First-principles data

Q: What does PBE give for a TiNiGeSi(100) slab (space group Pmn2₁) (7.7 Å thick layer)?
A: The mean distance to the nearest neighbour is 2.432 Å, the distance between the film's outermost nuclei is 6.246 Å and the shortest distance between two atoms is 2.303 Å.

Task: estimate the PBE result for the magnesium zinc tin oxide Mg₃ZnSn₂O₈ (space group R-3m).
Answer: mean electron mass 0.24 electron masses

Q: What does LDA give for the (110) surface of Ti2HfCN2 (space group I4/mmm) (8.9 Å film)?
A: The density of states within about 0.2 eV of the Fermi level is 0.317 states/eV per atom.

Task: estimate the PBE result for ordered NiGe₀.₅Si₀.₅ (space group P2₁/m).
Answer: density of states within about 0.4 eV of the Fermi level 0.316 states/eV per atom

Task: estimate the PBEsol result for Zr3CuAu3Pb2 (space group P-62m).
Answer: volume 19.6 Å³ per atom

Task: estimate the PBEsol result for Pt₆GeSi₂ (space group P-6).
Answer: volume 14.6 Å³ per atom

Q: What does PBE0@PBE give for a sheet of α-MoO₃ (space group Pnma) (1L)?
A: The electron affinity is 5.87 eV.
As measured, MoO3 (Pnma) has an electron affinity of 6.4 eV.

Q: What does PBEsol give for Mo on the Ti site in hafnium zirconium titanium nitride HfZrTiN₃ (space group P3m1) (biaxial ε∥ = +3% on (0001), doping level 1/4)?
A: The substitution energy is 2.67 eV.